Calculated properties

orthorhombic Ru5Al2In (Cmmm) by PBEsol -> electronic DOS in a window of about ±0.2 eV centered on the Fermi energy 0.672 states/eV per atom, spin polarisation in the vicinity of the Fermi level 3.23 %, largest atomic spin magnetic moment 1.328 μ_B
Ti3Ru2Pt (P4/mmm) by OFR2 -> electronic DOS in a window of about ±0.2 eV centered on the Fermi energy 0.912 states/eV per atom